Computed values

- zinc-blende InP [F-43m], Be on In's site next to S on P's site, charge 0, C3v symmetry: r2SCAN average distance between the defect Be and its 3 neighbouring P atoms in a supercell of 64 lattice sites sampled at a single k-point 2.247 Å, net μ_spin 0 Bohr magnetons